DFT results

* SnSi13 in Imm2, As_Si center (site 1 of 7), 1/26 substitution: PET-OMat-S (machine-learned potential) energy of substitution 0.40 eV
* Pt7Cu2 in P-31m, Au_Cu center, 1/6 substitution: TM (remark: doubtful: it includes the strain energy of another functional's geometry) energy of substitution 0.57 eV
* Na2MgAlF7 in Imma, Cl_F center (next to 1 Al), 1/28 substitution: DFT (PBEsol) energy of substitution 2.53 eV
* Zr3TiSeTe7 in P3m1, I_Te center (site 6 of 7), 1/21 substitution: MACE-MPA-0 (machine-learned potential) (remark: doubtful: it includes the strain energy of another functional's geometry) energy of substitution -0.41 eV
* IrBi3O7 in Cmcm, P_Bi center (4-fold site), 1/12 substitution: r2SCAN meta-GGA (remark: doubtful: the cell's symmetry or starting geometry may have kept it from a lower structure) energy of substitution -0.28 eV
* In8PAs7 in Cm, Se substituting for As (site 4 of 7), 1 in 21: r2SCAN+D3(BJ)-ATM (remark: doubtful) energy of substitution 0.01 eV
* CuCoNiO4 in Imma, Cl_O center (next to 1 Co, 1 Cu and 2 Ni), 1/16 substitution: r2SCAN+rVV10 (remark: doubtful: it includes the strain energy of another functional's geometry) energy of substitution 1.56 eV
* perovskite LiNiH3, N_H center, 1/24 substitution: DFT (PBEsol) (remark: doubtful) energy of substitution 2.01 eV
* Cr3Si-type Ti3Pt, Ca_Pt center, 1/8 substitution: SevenNet-0 (machine-learned potential) energy of substitution 5.46 eV
* BiBO3 in P21/c, Sb_Bi center, 1/8 substitution: r2SCAN meta-GGA energy of substitution 0.21 eV
* CaMgCu in P21/c, Sn_Mg center, 1/8 substitution: SevenNet-0 (machine-learned potential) energy of substitution -1.01 eV
* Rh3Pd in P4/mmm, Ir_Rh center (next to 12 Rh), 1/24 substitution: DFT (PBEsol) energy of substitution -0.18 eV
* anti-ThCr2Si2-type La2BiO2, Se_O center, 1/10 substitution: r2SCAN+rVV10 energy of substitution 5.48 eV
* VCr4Al in F-43m, Mn_Cr center, 1/16 substitution: r2SCAN meta-GGA energy of substitution -0.20 eV
* WMoS2Te2 in P21/m, P_S center (next to 3 W), 1/8 substitution: HSE06+D3(BJ) energy of substitution 1.81 eV
* Ag7Al3 in P-1, Zn_Al center (next to 12 Ag), 1/9 substitution: DFT (PBEsol) (remark: doubtful) energy of substitution 0.20 eV